First-principles data

Crystal; Symmetry; Case; Theory; Remark; Result
Sc3Ru2NiSn3; -; (10-10) film, about 13 Å thick (on the ordered crystal's own axes), with Ti for the outermost Sc; PBEsol; -; electronic DOS in a window of about ±0.2 eV centered on the Fermi energy 0.658 states/eV per atom
CoNiSi4(100) slab; Pmmn; 5.6 Å film; PET-OMat-S (machine-learned potential); -; γ_surf 1.52 J m⁻²
In3GaSe4; P-6m2; antimony-for-selenium substitution (site 1 of 4), 1 in 24; DSH; doubtful; total spin moment ms of the cell 1 μ_B
Ti2VMoC4; R3m; -; r2SCAN; -; E_f -0.67 eV atom⁻¹